When Zn_Al (site 2 of 11) in Ti₅Al₁₁ (space group Pmm2) (9.09% Zn doping) is calculated with LDA, the density of states within about 0.4 eV of the Fermi level is 0.777 states/eV per atom.
We ran r2SCAN+SOC on the (101) surface of Ag2In2Sn (space group P4/mbm) (7.6 Å film) (remark: doubtful: it includes the strain energy of another functional's geometry) and found that its surface energy is 0.4 J/m².
When neutral Ca_Sn in CaZnSn (space group F-43m) (24 atoms/cell) is calculated with HSE06, the density of states within about 0.4 eV of the Fermi level is 0.255 states/eV per atom.
We ran HSE06 on the (100) surface of Ge (space group P42/mnm) (11.2 Å film, hydrogen-capped) and found that its calculated smallest direct gap is 2.349 eV and its surface energy relative to the bulk and H2 molecules is 0.260 J/m².
We ran HSE06 on Mn2FeNiGe2 (space group Amm2) and found that its calculated band gap is 0.0 eV.
We ran r2SCAN+D3(BJ) on neutral Vac_V (next to 6 S) in ordered WVS₃.₅Se₀.₅ (space group P3m1) (36 atoms/cell) and found that its density of states within about 0.4 eV of the Fermi level is 0.168 states/eV per atom and its largest spin moment on one atom is 0.956 μB.
We ran r2SCAN+rVV10 on a neutral Pd-on-Cr antisite in CrPdAu2 (space group P4/mmm) (32-atom cell, from the pure elements) (remark: doubtful: it includes the strain energy of another functional's geometry) and found that its defect formation energy is 0.2 eV.
We ran r2SCAN+SOC on Mg₂YCu₂Ge₂ (space group R-3m) and found that its density of states within about 0.4 eV of the Fermi level is 0.201 states/eV per atom.
We ran r2SCAN on a neutral Al vacancy in HfMn4Al (space group F-43m) (24-atom cell, from the pure elements) (remark: doubtful) and found that its defect formation energy is 2.1 eV.
We ran r2SCAN on ZrCuSi(001) surface (space group Pnma) (film 7.2 angstroms in thickness) and found that its work function is 3.3 eV.
We ran HSE06 on neutral V_Au in Pd₅AuCu₂ (space group I4/mmm) (pure-element reservoirs, 32-atom supercell) (remark: doubtful: it includes the strain energy of another functional's geometry) and found that its defect formation energy is 1.3 eV.
We ran r2SCAN on Zr3Nb2N5 (space group C2/m) and found that its energy of formation is -1.6 eV per atom.
When EuMgAl3 (space group F222) is calculated with SCAN+rVV10, the density of states within about 0.4 eV of the Fermi level is 1.187 states/eV per atom, the spin polarisation near the Fermi level is 79.41 % and the largest spin moment on one atom is 6.608 μB.
We ran HSE06 on Rb₂PdF₃Cl(110) surface (space group Amm2) (film 5.3 angstroms in thickness) and found that its surface energy is 0.2 J/m².
When ordered Sn₀.₂Ge₀.₈Se₀.₈Te₀.₂ (space group R3m) is calculated with PBEsol, the energy of formation is -0.2 eV per atom.
When neutral V_Se in Ge₇S₃SeTe₃ (space group P1) (pure-element reservoirs, 70-atom supercell) is calculated with r2SCAN (remark: doubtful: it includes the strain energy of another functional's geometry), the defect formation energy is 1.1 eV.
When Rh₃Pt(100) surface (space group I4/mmm) (film 7.6 angstroms in thickness) is calculated with PBEsol, the work function is 5.4 eV.
When the (11-20) surface of MgZn3Te4 (space group P3m1) (10.8 Å film) is calculated with HSE06, the electron affinity is 3.1 eV.
When Cd_In (site 2 of 2) in Mg₁₂PtIn₃ (space group P4/mmm) (1 of 6 replaced) is calculated with r2SCAN, the lattice constant a is 4.368 Å, the lattice constant c is 17.51 Å, the mean distance from the doped site to its 12 nearest neighbours is 3.136 Å and the change in volume per atom is -0.290 %.
We ran PET-OMat-S (machine-learned potential) on Mn₆Co₅Ga (space group Cmmm) and found that its lowest optical phonon at the zone centre (negative if imaginary) is 102.2 cm⁻¹.
We ran HSE06 on LiMnF₄(001) surface (space group P2₁/c) (film 13.1 angstroms in thickness) and found that its surface energy is 0.3 J/m².
When W₅Ir₄Ni(110) surface (space group P4/mmm) (film 3.9 angstroms in thickness) is calculated with HSE06 (remark: doubtful), the density of states within about 0.2 eV of the Fermi level is 0.609 states/eV per atom.
We ran HSE06 on W₃MoCrN₅ (space group P3m1) (remark: doubtful: the cell's symmetry or starting geometry may have kept it from a lower structure) and found that its density of states within about 0.4 eV of the Fermi level is 0.511 states/eV per atom.
We ran AM05 on Sc₂CuGa₂ (space group C2/m) and found that its calculated band gap is 0.0 eV.